| compound | symmetry | system | theory | remark | result |
|---|---|---|---|---|---|
| Ni₂ZrMg | - | (110) thin film, ~9 Å thick, outermost Mg replaced by Zn | PBEsol | - | calculated band gap 0.00 eV |
| Cs2Cd2SPo2 | C2/m | neutral Cd vacancy, 28-atom cell, from the pure elements | HSE06 | doubtful: it includes the strain energy of another functional's geometry | formation energy 3.23 eV |
| Pd₆YCa | P6̄m2 | neutral Pd vacancy defect (site 1 of 2), 24-atom cell, μ_i = μ_i(pure element) | HSE06 | doubtful: it includes the strain energy of another functional's geometry | formation energy 1.34 eV |
| PaCs₂F₇ | C2/c | - | HSE06 | - | calculated widest gap near the Fermi level 6.352 eV; calculated gap between filled and empty levels 6.352 eV |
| RhMnBaP₂(100) slab | I4̄m2 | 5.9 Å thick film | r2SCAN | doubtful | surface energy 0.97 J/m2 |
| AlWN₂ | P3m1 | - | PET-OMAD-S (machine-learned potential) | - | shear modulus (Hill average) 77.51 GPa; Young's modulus (Hill average) 210.3 GPa; elastic constant C11 324.1 GPa; elastic constant C12 184.1 GPa; elastic constant C13 180.5 GPa; elastic constant C33 499.6 GPa |
| Ti₂ZrHfAs₂ | I4mm | neutral As-on-Zr antisite defect, 30-atom cell, μ_i = μ_i(pure element) | PET-OMat-S (machine-learned potential) | - | formation energy 3.18 eV |
| FeOsBaO₆ | P312 | - | HSE06 | doubtful: the run may have ended in a false, metastable or unconverged electronic or spin state | largest spin moment on one atom 1.244 μB |
| Ti₃Zr₃N | P1 | - | PET-OMat-S (machine-learned potential) | - | shear modulus (Hill average) 43.07 GPa; Young's modulus (Hill average) 114.0 GPa; highest zone-centre vibration of the computed cell 517.0 cm⁻¹; energy of mixing from Zr6N and Ti6N in the P-31m structure 35.78 meV/atom; Poisson's ratio (Hill average) 0.323; longitudinal speed of sound in a polycrystal 5.383 km/s |
| TlKI₂(112̄0) slab | R3̄m | 7.4 Å thick film | PBEsol | - | electron affinity 2.51 eV |
| W₂Se₃Te | P1 | S-on-Se substitution (site 5 of 6), 1 out of 12 | DD-r²SCANH | - | calculated widest gap near the Fermi level 1.351 eV; calculated gap between filled and empty levels 1.351 eV |
| Mg3Y3IrAgCu | P3 | neutral Cu-on-Mg antisite, 27-atom cell | optB88-vdW | - | density of states within about 0.4 eV of the Fermi level 0.747 states/eV per atom |